Calculated properties

| Crystal | System | Method | Remark | Result |
|---|---|---|---|---|
| clean W(110) | surface W atom (bonded to 10 W, and to O of the adsorbate; 0.1 Å above the adsorbate-free surface's top heavy atom; one of 2 alike) beside intact adsorbed W(CO)6, coverage 0.88 per nm² | r²SCAN ΔSCF on r²SCAN+rVV10 geometries | its lab check passed, but had no case like this; partly dissociated, with a bond stretched by over 18%; at best metastable, as a reacted form is lower | core-level W 4f7/2 binding energy (from the Fermi level, calibrated to one measured line) 31.38 eV; core-level W 4f7/2 binding-energy shift (relative to the substrate's own line) -0.02 eV; initial-state part of the W 4f7/2 shift (relative to the substrate's own line) 0.18 eV; final-state (screening) part of the W 4f7/2 shift (relative to the substrate's own line) -0.20 eV |
| clean Ir(111) | W atom (in F5W; bonded to 5 F, and to Ir of the surface) of the adsorbed product of the step WF6 → WF5* + F*, coverage 0.98 per nm² | PBEsol ΔSCF on r²SCAN+rVV10 geometries | its lab check passed, but had no case like this; its calibration, in a metal, may not carry over; the product may have lower forms; less sure for a transition metal in a compound | core-level W 4f7/2 binding energy (from the Fermi level, calibrated to one measured line) 33.97 eV |